Computed values

Compound & Symmetry & Case & Functional & Result \\
\hline
orthorhombic W3C & Pnma & - & PBEsol & calculated band-gap energy 0.00 eV \\
rhombohedral SrRa4Te5 & R-3m & constrained to the Ba4SrTe5 lattice & r2SCAN & average nearest-neighbor distance ⟨dNN⟩ 3.480 Å; average nearest-neighbor distance at the 6-coordinate Ra site 3.534 Å \\
tetragonal Ir5Ta4P5 & I-4 & - & HSE06 & calculated band-gap energy 1.68 eV \\
tetragonal CoCr8 & I4/mmm & (001)-plane biaxial strain: +4.5% & MEAM (force field) & strain energy Es 42.52 meV atom⁻¹; ⟨σ∥⟩ (tension positive) 11.46 GPa \\